compound & symmetry & case & functional & remark & result \\
\hline
amorphous Al2O3 on amorphous InGaZnO4 & - & O atom (bonded to 1 Al at 1.79 Å, 1 Ga at 1.90 Å and 1 Zn at 1.97 Å; 4.3 Å from the defect's centre; 1.8 Å into the amorphous InGaZnO4 from the interface) at an O vacancy with added 2 Cl (charge 0; 0.4 Å into the amorphous InGaZnO4 from the interface) in a stack & PBEsol ΔSCF on HSE06 geometries & atoms' shifts narrowly missed their lab check; one small model of the interface; includes a wider rearrangement of the stack & O 1s core-level shift with respect to the mean binding energy in the interior of a-InGaZnO$_4$ without the defect 0.37 eV; initial-state contribution to the O 1s core-level shift relative to the mean line position inside defect-free amorphous InGaZnO$_4$ -0.17 eV; final-state contribution to the O 1s core-level shift relative to the mean line inside defect-free amorphous InGaZnO$_4$ 0.54 eV \\
a-ZrO$_2$-coated a-Al$_2$O$_3$ & - & O atom (bonded to 1 Al at 1.82 Å and 2 Zr at 2.09 to 2.11 Å; 2.4 Å from the defect's centre; at the interface) at an O vacancy (charge +1; spin moment 1 μB; 1.8 Å into the amorphous ZrO2 from the interface) in a stack & PBEsol ΔSCF on HSE06 geometries & atoms' shifts narrowly missed their lab check; one small model of the interface; the mean of any spin-split line & O 1s core-level shift with respect to the mean binding energy in the interior of a-ZrO$_2$ without the defect 0.70 eV \\
monoclinic ZrO2 & P21/c & Al on Zr's site next to Al on Zr's site, charge 0, atom: O with 1 O at 1.48 Å, 1 Al at 1.87 Å and 1 Zr at 2.38 Å, 1.9 Å from the defect & PBEsol ΔSCF on r2SCAN geometries & such values missed their lab check & O 1s binding energy shift with respect to the corresponding site in the pristine bulk 1.94 eV; O 1s BE shift referenced to the mean over O sites in the pristine host 2.16 eV \\
amorphous indium gallium zinc oxide with an atomic ratio of In:Ga:Zn = 5:1:6 & - & O atom (neighbours Zn at 1.98 Å (which has 5 O), In at 2.01 Å (4 O), In at 2.04 Å (4 O); 3.12 Å from the defect) at an O vacancy holding one H (charge +1; as H on metal; the missing O was bonded to 2 In and 1 Ga; nearest metals Ga at 1.8 Å, In at 2.5 Å, In at 2.5 Å, Zn at 3.2 Å and In at 3.6 Å) & r2SCAN ΔSCF & not checked against measurements; a learned potential made the glass; without the cell's charged background, about 0.2 eV higher per unit of positive charge & O 1s core-level shift (CLS) from the mean O binding energy in the pristine film 0.77 eV \\
amorphous indium gallium zinc oxide with an atomic ratio of In:Ga:Zn = 1:1:2 & - & O atom (neighbours Ga at 1.82 Å (which has 4 O), Zn at 1.93 Å (4 O), Ga at 1.93 Å (4 O); 2.91 Å from the defect) at an O vacancy (charge 0; the missing O was bonded to 2 In and 1 Ga; nearest metals Ga at 1.5 Å, In at 1.7 Å, In at 2.2 Å, Ga at 3.3 Å and Ga at 3.5 Å) & HSE06 ΔSCF on r2SCAN geometries & not checked against measurements; a learned potential made the glass & O 1s core-level shift (CLS) from the mean O binding energy in the pristine film 0.21 eV \\
orthorhombic Hf0.5Zr0.5O2 between TiN(111) electrodes with 5.6 more O per nm² & - & O atom (bonded to 3 Ti at 1.99 to 2.36 Å and 1 Hf at 2.10 Å; 2.2 Å from the defect's centre; 1.2 Å outside the electrode's outer plane that the polarization points towards) at interstitial F (2.4 Å into the orthorhombic Hf0.5Zr0.5O2 from the electrode's outer plane that the polarization points towards) in a stack & r2SCAN ΔSCF & atoms' shifts narrowly missed their lab check; one small model of the interface; the oxide has a head-to-head domain wall; the shift's zero is unsure by a few tenths of an eV & O 1s binding-energy shift relative to the defect-free orthorhombic Hf$_{0.5}$Zr$_{0.5}$O$_2$ mean line, 3–5.5 Å from the metal interface -0.57 eV \\
heterostructure of Al$_2$O$_3$ on 4H-SiC with (0001) substrate orientation & - & O atom (bonded to 1 C at 1.49 Å and 2 Al at 1.75 to 2.17 Å; 2.1 Å from the defect's centre; 0.6 Å into the amorphous Al2O3 from the interface at the C face (000-1) of 4H-SiC) at an O vacancy (charge +2; 1.8 Å into the amorphous Al2O3 from the interface at the C face (000-1) of 4H-SiC) in a stack & HSE06 ΔSCF & atoms' shifts narrowly missed their lab check; one small model of the interface; includes a wider rearrangement of the stack; atoms move off their sites & O 1s core-level shift with respect to the mean binding energy in the interior of a-Al$_2$O$_3$ without the defect 0.93 eV \\
amorphous In-Ga-Zn oxide (In:Ga:Zn = 1:3:2) & - & O atom (neighbours Ga at 1.85 Å (which has 4 O), Ga at 1.88 Å (4 O), Zn at 1.96 Å (4 O); 3.54 Å from the defect) at an O vacancy (charge 0; the missing O was bonded to 1 Ga and 3 Zn; nearest metals Zn at 1.2 Å, Ga at 1.4 Å, Zn at 3.0 Å, Zn at 3.2 Å and Ga at 3.2 Å) & LAK ΔSCF on r2SCAN geometries & not checked against measurements; a learned potential made the glass; includes a lasting rearrangement of the glass & O 1s core-level shift (CLS) from the mean O binding energy in the pristine film -0.04 eV \\